Computed values

HfNiZn2 (space group Cmcm) by r2SCAN → formation energy -0.3 eV atom⁻¹